At the DFT (PBEsol) level, the neutral ruthenium vacancy in rhombohedral Co3 Ru1 Si4 (R3) (32 atoms per supercell) shows an average outward displacement of the defect's nearest neighbors of -0.082 Å and a maximum host-atom displacement of 0.159 Å.

At the r2SCAN meta-GGA level, a neutral aluminum-on-arsenic antisite (site 3 of 5) in monoclinic Al8 As5 P3 (Pm) (32 atoms per supercell) shows an average outward displacement of the defect's nearest neighbors of 0.103 Å and a maximum host-atom displacement of 0.129 Å.